DFT results

- LiI (100)/ZnIn₂Se₄ (001) heterointerface, lattice match 2: r2SCAN+rVV10 with HSE06 band edges VBM of LiI relative to ZnIn₂Se₄ -0.866 eV, CBM of LiI relative to ZnIn₂Se₄ 2.28 eV
- KTaO₃/KTa₀.₅Nb₀.₅O₃ heterojunction on a (001) GdScO₃ substrate: a dielectric-dependent hybrid + spin-orbit coupling (remark: this method failed a lab check: barrier for electrons) CBM of KTa₀.₅Nb₀.₅O₃ relative to KTaO₃ -0.366 eV